[vdW-DF-cx] CSi₇(100) surface in C2/m, No. 12, 11.2 Å film: electron work function = 4.37 eV
[PBEsol] Y-Ru-Cu compound Y₅RuCu₄, film with its surfaces parallel to the (110) planes, about 7 Å thick, with Ag for the outermost Cu: electron work function = 3.58 eV
[r2SCAN] Cr-Rh-Zn compound Cr₂Rh₃Zn in P4/mmm, No. 123, (110) slab, 4.2 Å film (remark: doubtful): electron work function = 4.58 eV
[r2SCAN] V2MnPd6 in C2/m, (001) surface, 7.7 Å film: electron work function = 4.47 eV
[r2SCAN+rVV10] magnesium palladium aluminum germanide Mg₃PdAl₃Ge₂ in P-62m, No. 189, (10-10) slab, 5.8 Å film: electron work function = 4.25 eV
[r2SCAN] Au-Al compound AuAl₈ in I4/mmm, No. 139, (100) slab, 8.5 Å film: electron work function = 3.92 eV
[r2SCAN+SOC] tantalum aluminum oxide Ta₂AlO₆ in P4₂/mnm, No. 136, (001) slab, 8.9 Å film: electron work function = 4.27 eV
[HSE06] Sc-Zr-Cu compound ScZr₃Cu₄ in P4/mmm, No. 123, (110) slab, 6.8 Å film: electron work function = 3.60 eV